{"formula": "potassium lithium iridium oxide (K3LiIrO4)", "sg": "C2/c", "xc": "r2SCAN", "theoretical minimum vertical gap between the valence and conduction bands [eV]": 1.22}
{"formula": "K-Mg-Sn compound K2MgSn", "sg": "P63/mmc", "xc": "HSE06", "theoretical minimum vertical gap between the valence and conduction bands [eV]": 0.20}
{"formula": "rubidium lutetium indium bromide (Rb2LuInBr6)", "sg": "P21", "xc": "r²SCAN+rVV10", "formation energy [eV atom⁻¹]": -1.8}
{"formula": "Pd3Pb2S2", "sg": "I213", "xc": "r2SCAN", "net magnetic moment μ [μB per atom]": 0.0}
{"formula": "Li-Ta-W-Au compound LiTa2WAu2", "sg": "C2/m", "xc": "r2SCAN", "net magnetic moment μ [μB per atom]": 0.0}
{"formula": "chromium oxide (CrO3)", "sg": "P-1", "xc": "r²SCAN+rVV10", "formation energy [eV atom⁻¹]": -1.5, "experiment": "CrO3 (Ama2): formation enthalpy -590.4 kJ/mol"}
{"formula": "lutetium tin nitride (Lu3SnN)", "sg": "Pm-3m", "xc": "r2SCAN", "density ρ [g cm⁻³]": 10.92, "E_hull (compound itself excluded from the hull) [meV per atom]": 98, "cohesive energy [eV atom⁻¹]": 5.33, "DOS(E_F) [per eV per atom]": 0.56}
{"formula": "lithium aluminum titanium oxide (LiAlTiO4)", "sg": "Imma", "xc": "G₀W₀@r²SCAN", "smallest direct energy gap from single-shot GW with r²SCAN orbitals and eigenvalues [eV]": 5.24, "E_g,dir − E_g (G0W0 on r2SCAN) [eV]": 0.00}
{"formula": "Zr-Mn-In compound Zr5MnIn3", "sg": "P63/mcm", "xc": "r2SCAN", "maximum local magnetic moment [μB]": 4.35, "magnetic polarization J [T]": 0.00, "magnitude of the spin polarisation of the Fermi-level density of states [%]": 0.0, "magnetic energy difference ΔE = E_other − E_FM (lowest-energy other order) [meV per magnetic atom]": -106}
{"formula": "NaAlSiO4", "sg": "R3", "case": "spin polarisation off", "xc": "r²SCAN+U", "formation energy [eV atom⁻¹]": -3.0, "experiment": "NaAlSiO4 (nepheline, P63): formation enthalpy -2082 kJ/mol (298 K)"}
{"formula": "rubidium cadmium thallium phosphide (RbCdTl2P3)", "sg": "P42/mmc", "xc": "HSE06", "theoretical VBM–CBM gap [eV]": 0.0}
{"formula": "ZnB2O4", "sg": "I-4", "xc": "r2SCAN", "density ρ [g cm⁻³]": 4.32, "E_hull (compound itself excluded from the hull) [meV per atom]": 38, "cohesive energy [eV atom⁻¹]": 5.92, "experiment": "ZnB2O4 (phase not stated): density 4.2 g/cm³ (single crystal)"}
{"formula": "mercury indium gallium selenide (HgInGaSe4)", "sg": "I-4", "xc": "HSE06+D3", "volume per atom [Å^3/atom]": 26}
{"formula": "NaO3", "sg": "Pmmn", "xc": "r²SCAN+rVV10", "net magnetic moment μ [μB per atom]": 0.0}
{"formula": "lithium magnesium aluminum fluoride (LiMgAlF6)", "sg": "P42nm", "xc": "r2SCAN", "net magnetic moment μ [μB per atom]": 0.0}
{"formula": "radium praseodymium oxide (Ra3Pr2O6)", "sg": "R3", "xc": "r2SCAN", "volume per atom [Å^3/atom]": 21}
{"formula": "BaCo2(PO4)2", "sg": "P21/c", "xc": "r²SCAN+U", "formation energy [eV atom⁻¹]": -2.4}
{"formula": "RbRhOF4", "sg": "C2/m", "xc": "r²SCAN+rVV10", "maximum local magnetic moment [μB]": 0.51, "magnetic polarization J [T]": 0.00, "magnetic energy difference ΔE = E_other − E_FM (lowest-energy other order) [meV per magnetic atom]": -41.2}
{"formula": "sodium cobalt iron oxide (NaCoFeO4)", "sg": "Pc", "xc": "r²SCAN+U", "maximum local magnetic moment [μB]": 1.89, "magnetic polarization J [T]": 0.00, "magnetic energy difference ΔE = E_other − E_FM (lowest-energy other order) [meV per magnetic atom]": -6}
{"formula": "KNiO2", "sg": "C2/m", "case": "double counting: following, kelvin: 600", "xc": "PBEsol+DMFT at 600 K, paramagnetic", "PM-phase electronic gap within DMFT [eV]": 1.8, "largest screened local moment along one axis from paramagnetic DMFT [μB]": 1.1, "largest instantaneous local magnetic moment along one axis from DMFT [μB]": 1.35}
{"formula": "nickel actinium oxide (NiAc2O4)", "sg": "I4/mmm", "xc": "r²SCAN+U", "maximum local magnetic moment [μB]": 1.61, "magnetic polarization J [T]": 0.00, "magnetic energy difference ΔE = E_other − E_FM (lowest-energy other order) [meV per magnetic atom]": -124}
{"formula": "YSbTe", "sg": "P4/nmm", "xc": "PBE", "formation energy [eV atom⁻¹]": -1.1}
{"formula": "NbVO2F4", "sg": "Imm2", "xc": "the learned potential PET-OMATPES, at its own relaxed structure and not DFT's", "MLIP-relaxed volume [Å^3/atom]": 15.11, "E_f (MLIP energies, MLIP-relaxed geometries) [eV atom⁻¹]": -3.060, "ML-potential decomposition energy (negative if stable, all structures relaxed with the same potential) [meV per atom]": 9}
{"formula": "vanadium gallium silicide (V6GaSi)", "sg": "Pm-3", "xc": "r2SCAN", "bulk elastic modulus [GPa]": 193}